crystal, symmetry, system, method, remark, result
"AlN(10-10), with one NH2 on each top Al and one H on each top N", -, "reaction N-H* + HfCl4 → N-HfCl3* + HCl (first ligand exchange), 0.93 nm² cell", ωB97M-V//r2SCAN+rVV10, not checked against measurements; other bonds change too, "overall reaction energy, from separated reactants to separated products -0.61 eV; reaction energy ΔE, separated reactants → adsorbed products (before desorption) -1.75 eV; energy needed to release the adsorbed product into the gas phase 1.14 eV"
bare TiN(100), -, "reaction Ru(PhEt)(Et-chd) → Ru(PhEt)* + Et-chd* (Ru(PhEt)(Et-chd) = (1-ethyl-1,4-cyclohexadiene)(ethylbenzene)ruthenium) at a full inhibitor layer of acetylacetone (enol) (bound by Hacac → C5H7O2* + ½ H2; 3.4 per nm²), 1.78 nm² cell, gas at 10 Pa", transition-state theory on rev-vdW-DF2//r2SCAN+rVV10, "not checked against measurements; a surface atom is drawn up, over an unknown barrier; from a constrained structure, not a true saddle; its electronic state is in doubt; the final products' energy is unknown; with estimated vibrations", "log₁₀ of the net reaction rate per surface site (s⁻¹) at 150 °C, side reactions ignored -79.5; log₁₀ of the net reaction rate per surface site (s⁻¹) at 250 °C, side reactions ignored -64.6; log₁₀ of the net reaction rate per surface site (s⁻¹) at 350 °C, side reactions ignored -54.4"
SiH4 on Si(111) terminated by one CH3 group per surface Si atom, -, "molecular adsorption, coverage 0.87 nm⁻²", CCSD(T)-corrected RPA+rSE//r2SCAN+rVV10, not checked against measurements, "energy of adsorption, negative when adsorption is favorable -0.13 eV"
a-InGaZnO (In:Ga:Zn = 1:3:6), -, "Zn atom (bonded to 3 O; to 4 O without the defect; 2.38 Å from the defect) at an O vacancy holding one H (charge +1; as H on metal; the missing O was bonded to 1 Ga and 3 Zn; nearest metals Ga at 1.7 Å, Zn at 2.1 Å, Zn at 2.4 Å, Zn at 2.8 Å and Zn at 3.3 Å)", r2SCAN, "not checked against measurements; a learned potential made the glass; without the cell's charged background, about 0.2 eV higher per unit of positive charge; with the core hole its sign may differ", "ΔEB(Zn 1s, initial state) with respect to the pristine-film Zn average 0.67 eV; initial-state contribution to the Zn 1s binding energy shift, referenced to the same atom with no defect present 0.89 eV"
"hydroxylated α-cristobalite SiO2(101) (single silanols, 4.9 OH/nm²)", -, "reaction O-H* + NbF5 → O-NbF4* + HF (first ligand exchange), A_cell = 1.63 nm²", transition-state theory on HSE06-D3(BJ)//r2SCAN+rVV10 with a CCSD(T) cluster correction, r2SCAN+rVV10 missed its lab check on barriers; the products lie above the transition state, decadic logarithm of the rate of passage over the barrier (s⁻¹ per empty site) starting from gas at 1 Torr and 400 °C 4.3; log10 of the rate constant (s⁻¹) for reaction from the adsorbed state at 100 °C 2.9; log10 of the rate constant (s⁻¹) for reaction from the adsorbed state at 200 °C 4.8; log10 of the rate constant (s⁻¹) for reaction from the adsorbed state at 300 °C 6.1; log10 of the rate constant (s⁻¹) for reaction from the adsorbed state at 400 °C 6.9
4H-silicon carbide, -, "N_i center, 4H polytype, charge 0, spin 1/2, about Cs symmetry, nucleus: Si with 4 C at 1.79 to 1.88 Å, 1.79 Å from the atom with the most spin, mean of 2 alike", r2SCAN on HSE06 geometries, -, Voronoi spin population of the atom 0.005 electrons
gas-phase silylation reaction InCl3 + SiHCl3 → In(SiCl3)Cl2 + HCl, -, -, transition-state theory with Eckart tunneling on ωB97M-V//ωB97X-D3(BJ), not checked against measurements, log10 of the fraction of collisions leading to reaction at 100 °C (high-pressure limit) -26.3; log10 of the fraction of collisions leading to reaction at 200 °C (high-pressure limit) -21.9; log10 of the fraction of collisions leading to reaction at 300 °C (high-pressure limit) -19.0; log10 of the fraction of collisions leading to reaction at 400 °C (high-pressure limit) -17.0
wurtzite Al0.67Sc0.33N with Ca on 6.25% of the cation sites and compensating vacancies on 2.08% of the N sites, -, "fully relaxed Al29Sc16Ca3N47 supercell, one special quasi-random structure", HSE06 on r2SCAN+rVV10 geometries, this method missed its lab check, computed Eg (counting any defect levels) 3.43 eV
gas-phase reaction SiH2(NHtBu)2 + NH3 → SiH(NH2)(NHtBu)2 + H2, -, -, CCSD(T)//PBE0-D3(BJ), not checked against measurements; the barrier from the reactants' complex may be much higher, single-step enthalpy barrier at 298 K from separated reactants 140.6 kJ mol⁻¹
AlAs, F-43m, "O on As's site at the intrinsic stacking fault on (111), charge +1", PBEsol on r2SCAN geometries, not checked against measurements, "dopant segregation energy at the site closest to the fault plane, taken from the side of the polar fault with the lower dopant energy, negative values meaning segregation is favored -0.013 eV; minimum segregation energy over sites near the planar fault, for the side of the polar fault on which the defect has the lower energy, negative if bound to the fault -0.044 eV"
cyclo[CH2CHCHCHCHCH] adsorbed on Si-terminated C49-TiSi2(021) (axes a < c < b), -, -, rev-vdW-DF2, the surface itself rearranges, "Bader net charge Q_ads -1.54 e; ΔWF on adsorption, 1.36 nm² per adsorbate -0.52 eV; largest harmonic frequency of the adsorbed species 3090 cm^-1"
m-hafnia, -, "O_i center, overall spin moment 1 μB when the defect charge is -1, 0 μB when it is -2", HISS, one charge is never the lowest (negative U); such values missed their lab check, "reorganization energy in charge state -1, from the optimized geometry of charge state -2 1.73 eV; Huang–Rhys S of the final charge state -1 after a vertical transition at the geometry of charge state -2 59; effective vibrational quantum ħΩ at charge -1 along the generalized coordinate Q between charge states -1 and -2 26 meV; reorganization energy in charge state -2, from the optimized geometry of charge state -1 2.04 eV; Huang–Rhys S of the final charge state -2 after a vertical transition at the geometry of charge state -1 66; effective vibrational quantum ħΩ at charge -2 along the generalized coordinate Q between charge states -1 and -2 28 meV"